Computed values

crystal	case	theory	remark	result
H-covered 3C-SiC(001) 2×1 surface	reaction SiCl2(g) + H* → SiHCl2* (insertion in a surface bond) at a surface Si atom, 1.52 nm² simulation cell	transition-state theory on rev-vdW-DF2//r2SCAN+rVV10	not checked against measurements	lg(r/s⁻¹) per free surface site, gas → TS, 1 Torr, 1100 °C 0.3; lg(r/s⁻¹) per free surface site, gas → TS, 1 Torr, 1350 °C 0.6; lg(r/s⁻¹) per free surface site, gas → TS, 1 Torr, 1600 °C 0.8; lg(k/s⁻¹), adsorbed state → TS, at 1100 °C 9.6
α-cristobalite SiO$_2$(101) with a single-silanol surface concentration of 4.9 × 10¹⁴ cm⁻²	reaction Zn-O-H* + GaMe3 → Zn-O-GaMe2* + CH4 (next cycle's ligand exchange; following O-H* + ZnMe2 → O-ZnMe* + CH4 and then O-ZnMe* + H2O → O-Zn(OH)* + CH4; the grafted Zn is bonded to one O and one OH of the surface), computational cell spanning 1.63 nm^2	transition-state theory on HSE06-D3(BJ)//r2SCAN+rVV10 with a ωB97M-V cluster correction	r2SCAN+rVV10 missed its lab check on barriers; a higher saddle may lie on the way; a lower path may exist	log_10 r for barrier crossing from the gas phase (r in s⁻¹ per unoccupied site, p = 1 Torr, T = 200 °C) -1.7; log_10 r for barrier crossing from the gas phase (r in s⁻¹ per unoccupied site, p = 1 Torr, T = 300 °C) -1.3; log_10 r for barrier crossing from the gas phase (r in s⁻¹ per unoccupied site, p = 1 Torr, T = 400 °C) -1.0; log10(k$_f$/s⁻¹) at 100 °C starting from the adsorbed pre-reaction complex -4.5; log10(k$_f$/s⁻¹) at 200 °C starting from the adsorbed pre-reaction complex -0.9; log10(k$_f$/s⁻¹) at 300 °C starting from the adsorbed pre-reaction complex 1.4
Ge(111), with one H on each top Ge atom	etch step (*Ge)GeH2Cl + HCl(g) → *GeH + GeH2Cl2(g) (HCl breaking the last Ge-Ge back bond), 1.25 nm² cell	transition-state theory on HSE06-D3(BJ)//r2SCAN+rVV10 with a CCSD(T) cluster correction	r2SCAN+rVV10 missed its lab check on barriers	common logarithm of the rate in s⁻¹ per empty site for crossing the barrier from the gas at 1 Torr and 25 °C -26.9; common logarithm of the rate in s⁻¹ per empty site for crossing the barrier from the gas at 1 Torr and 250 °C -14.0; common logarithm of the rate in s⁻¹ per empty site for crossing the barrier from the gas at 1 Torr and 600 °C -7.0; log₁₀[k(25 °C)/s⁻¹] for reaction from the adsorbed complex -20.6; log₁₀[k(250 °C)/s⁻¹] for reaction from the adsorbed complex -6.4
hydrogen-terminated silicon (110) with one Si-H bond per top-layer atom	etch step (*Si)(*SiH)2Si• + CH3F(g) → (*Si)(*SiH)2SiF + CH3(g) (the dangling bond taking F from CH3F), lateral cell size: 1.25 nm²	transition-state theory on HSE06-D3(BJ)//r2SCAN+rVV10	this method missed its lab check on barriers; semilocal DFT tends to lower or remove radicals' barriers	common logarithm of the rate in s⁻¹ per empty site for crossing the barrier from the gas at 1 Torr and 25 °C -10.0; common logarithm of the rate in s⁻¹ per empty site for crossing the barrier from the gas at 1 Torr and 250 °C -4.0; common logarithm of the rate in s⁻¹ per empty site for crossing the barrier from the gas at 1 Torr and 600 °C -0.5; log₁₀[k(25 °C)/s⁻¹] for reaction from the adsorbed complex -3.0; log₁₀[k(250 °C)/s⁻¹] for reaction from the adsorbed complex 3.8
β-Si$_3$N$_4$(0001) surface with 6.0 NH$_2$ and 6.0 NH groups per nm²	etch step (*N)2Si(OH)2 + H3PO4(g) → (*N)Si(OH)2(OPO(OH)2)···*NH (H3PO4 adding across the Si-N back bond; once the site has reacted with 1 H2O; the site also has a dative bond to *NH2), in-plane supercell area: 1.50 nm2	transition-state theory on rev-vdW-DF2//r2SCAN+rVV10	r2SCAN+rVV10 missed its lab check on barriers; a higher saddle may lie on the way	log10 of the pseudo-first-order rate constant in s⁻¹ per free site, from the gas at 1 Torr and 600 °C 4.4; log10 of the rate coefficient in s⁻¹ for crossing the activation barrier from the adsorbed state, 25 °C 0.4; log10 of the rate coefficient in s⁻¹ for crossing the activation barrier from the adsorbed state, 250 °C 6.1; log10 of the rate coefficient in s⁻¹ for crossing the activation barrier from the adsorbed state, 600 °C 9.2
clean Cu$_2$O(111)	etch step CF4(g) → CF3 (near the surface, with no covalent bond to it) + F (on 1 Cu), with the surface's Cu-Cu and Cu-Cu formed (CF4 breaking its C-F bond), lateral cell size: 1.24 nm²	transition-state theory on RPBE//r2SCAN+rVV10	not checked against measurements; the surface is metastable, as it has a lower form	common logarithm of the rate in s⁻¹ per empty site for crossing the barrier from the gas at 1 Torr and 25 °C -25.3; common logarithm of the rate in s⁻¹ per empty site for crossing the barrier from the gas at 1 Torr and 250 °C -12.5; common logarithm of the rate in s⁻¹ per empty site for crossing the barrier from the gas at 1 Torr and 600 °C -5.4
hydroxylated monoclinic ZrO2(-111), with 4.5 bridging OH per nm²	reaction O-AlMe(OiPr)* + H2O → O-Al(OH)(OiPr)* + CH4 (co-reactant's ligand exchange; following O-H* + AlMe2(OiPr) → O-AlMe(OiPr)* + CH4; the grafted Al is bonded to two O of the surface), 1.33 nm² cell	transition-state theory on RPBE//r2SCAN+rVV10	r2SCAN+rVV10 missed its lab check on barriers; a higher saddle may lie on the way; the barrier may be largely the molecule's release from another site	log_10 r for barrier crossing from the gas phase (r in s⁻¹ per unoccupied site, p = 1 Torr, T = 300 °C) -6.0; log_10 r for barrier crossing from the gas phase (r in s⁻¹ per unoccupied site, p = 1 Torr, T = 400 °C) -4.9; log10(k$_f$/s⁻¹) at 100 °C starting from the adsorbed pre-reaction complex -6.7; log10(k$_f$/s⁻¹) at 200 °C starting from the adsorbed pre-reaction complex -2.6; log10(k$_f$/s⁻¹) at 300 °C starting from the adsorbed pre-reaction complex 0.0; log10(k$_f$/s⁻¹) at 400 °C starting from the adsorbed pre-reaction complex 1.9
Si0.5Ge0.5(100)-(2×1), with one H on each dimer atom	etch step (*Ge)(*Si)(*SiH)Ge(OH) + H2O(g) → (*Ge)(*SiH)Ge(OH)2 + *SiH (H2O breaking the Ge-Si back bond), at the Ge that starts bonded to O at 1.81, Si at 2.40, Si at 2.48 and Ge at 2.45 Å, whose 2.40 Å bond breaks, 1.22 nm² cell	transition-state theory on HSE06-D3(BJ)//r2SCAN+rVV10 with a ωB97M-V cluster correction	r2SCAN+rVV10 missed its lab check on barriers; one random arrangement of the alloy	common logarithm of the rate in s⁻¹ per empty site for crossing the barrier from the gas at 1 Torr and 25 °C -22.5; common logarithm of the rate in s⁻¹ per empty site for crossing the barrier from the gas at 1 Torr and 250 °C -12.1; common logarithm of the rate in s⁻¹ per empty site for crossing the barrier from the gas at 1 Torr and 600 °C -6.4; log₁₀[k(25 °C)/s⁻¹] for reaction from the adsorbed complex -19.9; log₁₀[k(250 °C)/s⁻¹] for reaction from the adsorbed complex -6.6; log₁₀[k(600 °C)/s⁻¹] for reaction from the adsorbed complex 0.5
single-layer WS$_2$	etch step O3(g) → O (on 1 S) + O2 (near the surface, with no covalent bond to it) (O3 breaking its O-O bond), in-plane supercell area: 1.39 nm2	transition-state theory on rev-vdW-DF2//r2SCAN+rVV10	not checked against measurements; a spin crossing wasn't calculated	log10 of the pseudo-first-order rate constant in s⁻¹ per free site, from the gas at 1 Torr and 25 °C -4.4; log10 of the pseudo-first-order rate constant in s⁻¹ per free site, from the gas at 1 Torr and 250 °C -1.2; log10 of the pseudo-first-order rate constant in s⁻¹ per free site, from the gas at 1 Torr and 600 °C 0.7; log10 of the rate coefficient in s⁻¹ for crossing the activation barrier from the adsorbed state, 25 °C 2.5; log10 of the rate coefficient in s⁻¹ for crossing the activation barrier from the adsorbed state, 250 °C 6.9
bare GaSb(110)	reaction NH3(g) → NH2* + H* (dissociative adsorption; NH2 goes to the Ga atom and H to the Sb atom) at two bonded surface atoms (bare Ga and bare Sb), 1.58 nm² simulation cell	transition-state theory on r2SCAN+rVV10	this method missed its lab check on barriers	lg(r/s⁻¹) per free surface site, gas → TS, 1 Torr, 400 °C -3.1; lg(r/s⁻¹) per free surface site, gas → TS, 1 Torr, 550 °C -2.0; lg(r/s⁻¹) per free surface site, gas → TS, 1 Torr, 700 °C -1.1; lg(k/s⁻¹), adsorbed state → TS, at 400 °C -1.0; lg(k/s⁻¹), adsorbed state → TS, at 550 °C 1.7; lg(k/s⁻¹), adsorbed state → TS, at 700 °C 3.6
(11-20) face of alpha-AlF$_3$	ligand transfer F* + SiHCl(CH3)2 → Cl* + SiHF(CH3)2, which hands Cl to a top Al atom (originally bonded to 5 F), in-plane supercell area: 1.39 nm2	transition-state theory on HSE06-D3(BJ)//r2SCAN+rVV10	r2SCAN+rVV10 missed its lab check on barriers; a lower path may exist; the products lie above the transition state	log10 of the pseudo-first-order rate constant in s⁻¹ per free site, from the gas at 1 Torr and 150 °C 1.3; log10 of the pseudo-first-order rate constant in s⁻¹ per free site, from the gas at 1 Torr and 250 °C 1.0; log10 of the pseudo-first-order rate constant in s⁻¹ per free site, from the gas at 1 Torr and 350 °C 0.9; log10 of the rate coefficient in s⁻¹ for crossing the activation barrier from the adsorbed state, 150 °C 2.7; log10 of the rate coefficient in s⁻¹ for crossing the activation barrier from the adsorbed state, 250 °C 4.6; log10 of the rate coefficient in s⁻¹ for crossing the activation barrier from the adsorbed state, 350 °C 5.9
m-HfO$_2$(-111) fluorinated to 18.3 F per nm²	ligand transfer F* + SiF2Cl2 → Cl* + SiF3Cl, which hands Cl to a top Hf atom (originally bonded to 5 F and 3 O), in-plane supercell area: 1.31 nm2	transition-state theory on HSE06-D3(BJ)//r2SCAN+rVV10	r2SCAN+rVV10 missed its lab check on barriers; the barrier may be largely the molecule's release from another site; the products lie above the transition state; the starting site has a lower form; the surface is metastable, as it has a lower form	log10 of the pseudo-first-order rate constant in s⁻¹ per free site, from the gas at 1 Torr and 150 °C -7.0; log10 of the pseudo-first-order rate constant in s⁻¹ per free site, from the gas at 1 Torr and 250 °C -5.7; log10 of the pseudo-first-order rate constant in s⁻¹ per free site, from the gas at 1 Torr and 350 °C -4.8; log10 of the rate coefficient in s⁻¹ for crossing the activation barrier from the adsorbed state, 150 °C -1.5; log10 of the rate coefficient in s⁻¹ for crossing the activation barrier from the adsorbed state, 250 °C 1.0; log10 of the rate coefficient in s⁻¹ for crossing the activation barrier from the adsorbed state, 350 °C 2.7
clean InP(001)-2×4 with mixed dimers	reaction SbH3(g) → SbH2* + H* (dissociative adsorption; SbH2 goes to the In atom and H to the P atom) at the two atoms of one dimer (bare In and bare P), 2.77 nm² cell	transition-state theory on RPBE//r2SCAN+rVV10	r2SCAN+rVV10 missed its lab check on barriers	log_10 r for barrier crossing from the gas phase (r in s⁻¹ per unoccupied site, p = 1 Torr, T = 400 °C) -1.5; log_10 r for barrier crossing from the gas phase (r in s⁻¹ per unoccupied site, p = 1 Torr, T = 550 °C) -0.7; log_10 r for barrier crossing from the gas phase (r in s⁻¹ per unoccupied site, p = 1 Torr, T = 700 °C) -0.1
OH-terminated anatase TiO$_2$(001) with 4.7 terminal OH groups per nm²	reaction O-TiF3* + H2O → O-TiF2(OH)* + HF (co-reactant's ligand exchange; following O-H* + TiF4 → O-TiF3* + HF; the grafted Ti is bonded to one O and one OH of the surface), 1.28 nm² simulation cell	transition-state theory on ωB97M-V//r2SCAN+rVV10	r2SCAN+rVV10 missed its lab check on barriers; the products lie above the transition state	lg(r/s⁻¹) per free surface site, gas → TS, 1 Torr, 100 °C -1.0; lg(r/s⁻¹) per free surface site, gas → TS, 1 Torr, 200 °C -0.5; lg(r/s⁻¹) per free surface site, gas → TS, 1 Torr, 300 °C -0.2; lg(r/s⁻¹) per free surface site, gas → TS, 1 Torr, 400 °C 0.1; lg(k/s⁻¹), adsorbed state → TS, at 100 °C 1.3; lg(k/s⁻¹), adsorbed state → TS, at 200 °C 3.5
LiF (100)	ligand transfer F* + SiCl4 → Cl* + SiFCl3, which hands Cl to a top Li atom (originally bonded to 5 F), in-plane supercell area: 1.18 nm2	transition-state theory on ωB97M-V//r2SCAN+rVV10	r2SCAN+rVV10 missed its lab check on barriers; a higher saddle may lie on the way; a lower path may exist; the saddle covers only a later part of the step	log10 of the pseudo-first-order rate constant in s⁻¹ per free site, from the gas at 1 Torr and 150 °C -6.7; log10 of the pseudo-first-order rate constant in s⁻¹ per free site, from the gas at 1 Torr and 250 °C -5.2; log10 of the pseudo-first-order rate constant in s⁻¹ per free site, from the gas at 1 Torr and 350 °C -4.1; log10 of the rate coefficient in s⁻¹ for crossing the activation barrier from the adsorbed state, 150 °C 0.0; log10 of the rate coefficient in s⁻¹ for crossing the activation barrier from the adsorbed state, 250 °C 2.3; log10 of the rate coefficient in s⁻¹ for crossing the activation barrier from the adsorbed state, 350 °C 3.8
hydroxylated α-Al2O3(0001), with 15.3 bridging OH per nm²	reaction O-AlMeCl* + N2O → O-AlCl(OMe)* + N2 (oxidant's insertion; following O-H* + AlMe2Cl → O-AlMeCl* + CH4; the grafted Al is bonded to one O and two OH of the surface), 1.37 nm² cell	transition-state theory on RPBE//r2SCAN+rVV10	not checked against measurements	log_10 r for barrier crossing from the gas phase (r in s⁻¹ per unoccupied site, p = 1 Torr, T = 100 °C) -23.5; log_10 r for barrier crossing from the gas phase (r in s⁻¹ per unoccupied site, p = 1 Torr, T = 200 °C) -18.1; log_10 r for barrier crossing from the gas phase (r in s⁻¹ per unoccupied site, p = 1 Torr, T = 300 °C) -14.5; log_10 r for barrier crossing from the gas phase (r in s⁻¹ per unoccupied site, p = 1 Torr, T = 400 °C) -12.0